First-principles data

KMnInCl₄ (P2₁/m, No. 11) was studied in r2SCAN+U+rVV10, where its magnetic moment per atom equals 0.0 μB per atom.
SrMgAgAu₂ (I-4m2, No. 119) was studied in r²SCAN, where its bulk modulus B equals 65 GPa.
Within r2SCAN + SOC, BeSe (P-3m1, No. 164) is found to have a SO split-off energy of 0.43 eV, a valence-band spin splitting of 0.00 meV, a valence-band linear Rashba/Dresselhaus spin-splitting coefficient of 0.00 eV Å, a conduction-band spin splitting of 0.00 meV and a linear spin-splitting coefficient of the conduction band of 0.00 eV Å.
Na₂CaUO₄ (P2/m, No. 10) was studied in HSE06, where its calculated band gap E_g equals 2.6 eV.